crystal	space group	functional	result
Ag2SnF6	P21/c	r2SCAN	shear modulus 5.6 GPa; Young's modulus 15.2 GPa; Poisson ratio 0.36; density 5.00 g/cm³; hydrostatic bulk modulus 17.6 GPa; universal anisotropy index 1.1
BaLaB12	P4/mmm	r2SCAN	colour CIELAB (L*) 58; colour CIELAB (a*) -8; colour CIELAB (b*) -5; colour CIELAB (C*) 9
Fr4IBr3	Cmmm, no. 65	r²SCAN+rVV10	electrons per atom (filled shells, I 5p) 5.7; band centre from the valence band top (filled shells, I 5p) -0.17 eV; electrons per atom (filled shells, Br 4p) 5.8; band centre from the valence band top (filled shells, Br 4p) -0.58 eV
RbTi2Cl7	P2_1/m, no. 11	r²SCAN+U+rVV10	volume 25.4 Å³/atom